DFT results

Within HSE06 on r²SCAN geometries, an H on metal at an O vacancy holding one H (charge -1; with two electrons trapped on metals) in InGaZnO4 (amorphous, quench rate = 3 K/ps) (remark: such values missed their lab check, which had only other elements; a learned potential made the glass; some sites may ionize in a larger cell; some sites include a lasting rearrangement of the glass; most sites are probably less stable than at charge +1) is found to have a size of the quadrupole coupling C_Q of ²H (mean over the 4 sites where it's bonded to 2 In) of 0.055 MHz and a size of the quadrupole coupling C_Q of ²H (mean over the 3 sites where it's bonded to 1 In and 1 Zn) of 0.057 MHz.
Within LAK on r²SCAN geometries, a hydroxyl's H at interstitial H (charge +1) in amorphous Ga-Zn oxide (Ga:Zn = 1:1) (remark: such values missed their lab check, which had only other elements; a learned potential made the glass; some sites include a lasting rearrangement of the glass) is found to have a ²H C_Q magnitude (mean of 7 sites) of 0.211 MHz, an unsigned quadrupolar coupling C_Q of the ²H nucleus, lowest value among 7 sites of 0.116 MHz, a max abs(C_Q) for ²H over 7 sites of 0.287 MHz and a 1σ dispersion in the magnitude of C_Q (e²qQ/h) for ²H over 7 sites of 0.069 MHz.
Within LAK on r²SCAN geometries, a hydroxyl's H at an O vacancy holding two H (charge +2) in amorphous In-Ga-Zn oxide (In:Ga:Zn = 1:2:1) (remark: such values missed their lab check, which had only other elements; a learned potential made the glass; some sites include a lasting rearrangement of the glass) is found to have a ²H C_Q magnitude (mean of 4 sites) of 0.228 MHz, an unsigned quadrupolar coupling C_Q of the ²H nucleus, lowest value among 4 sites of 0.132 MHz, a max abs(C_Q) for ²H over 4 sites of 0.307 MHz and a 1σ dispersion in the magnitude of C_Q (e²qQ/h) for ²H over 4 sites of 0.082 MHz.
Within LAK on r²SCAN geometries, an H on metal at interstitial H (charge -1) in amorphous ternary oxide containing indium and zinc in a mole ratio of 1 to 2 (remark: such values missed their lab check, which had only other elements; a learned potential made the glass; some sites may ionize in a larger cell; some sites aren't minima in HSE06; some sites include a lasting rearrangement of the glass; most sites probably have a lower form) is found to have a ²H C_Q magnitude (mean of 8 sites) of 0.058 MHz, an unsigned quadrupolar coupling C_Q of the ²H nucleus, lowest value among 8 sites of 0.032 MHz, a max abs(C_Q) for ²H over 8 sites of 0.082 MHz and a 1σ dispersion in the magnitude of C_Q (e²qQ/h) for ²H over 8 sites of 0.015 MHz.
Within HSE06 on r²SCAN geometries, an H on metal at interstitial H (charge -1) in amorphous In-Ga-Zn oxide (In:Ga:Zn = 3:1:2) (remark: such values missed their lab check, which had only other elements; a learned potential made the glass; some sites aren't minima in HSE06; some sites include a lasting rearrangement of the glass; most sites probably have a lower form) is found to have a size of the quadrupole coupling C_Q of ²H (mean over the 8 sites where it's bonded to 1 In and 1 Zn) of 0.052 MHz.
Within r²SCAN, an H on metal at interstitial H (charge -1) in amorphous In-Ga-Zn oxide (In:Ga:Zn = 2:1:2) (remark: such values missed their lab check, which had only other elements; a learned potential made the glass; some sites aren't minima in HSE06; some sites include a lasting rearrangement of the glass; most sites probably have a lower form) is found to have a ²H C_Q magnitude (mean of 16 sites) of 0.056 MHz, an unsigned quadrupolar coupling C_Q of the ²H nucleus, lowest value among 16 sites of 0.036 MHz, a max abs(C_Q) for ²H over 16 sites of 0.077 MHz, a 1σ dispersion in the magnitude of C_Q (e²qQ/h) for ²H over 16 sites of 0.015 MHz, a size of the quadrupole coupling C_Q of ²H (mean over the 3 sites where it's bonded to 2 In) of 0.048 MHz and a size of the quadrupole coupling C_Q of ²H (mean over the 5 sites where it's bonded to 1 In and 1 Zn) of 0.053 MHz.
Within HSE06 on r²SCAN geometries, an H on metal at an O vacancy holding one H (charge +1) in amorphous ternary oxide containing indium and zinc in a mole ratio of 1 to 3 (remark: such values missed their lab check, which had only other elements; a learned potential made the glass; some sites aren't minima in HSE06; some sites include a lasting rearrangement of the glass) is found to have a ²H C_Q magnitude (mean of 12 sites) of 0.057 MHz, an unsigned quadrupolar coupling C_Q of the ²H nucleus, lowest value among 12 sites of 0.037 MHz, a max abs(C_Q) for ²H over 12 sites of 0.093 MHz, a 1σ dispersion in the magnitude of C_Q (e²qQ/h) for ²H over 12 sites of 0.016 MHz, a size of the quadrupole coupling C_Q of ²H (mean over the 6 sites where it's bonded to 1 In and 1 Zn) of 0.060 MHz and a size of the quadrupole coupling C_Q of ²H (mean over the 6 sites where it's bonded to 2 Zn) of 0.055 MHz.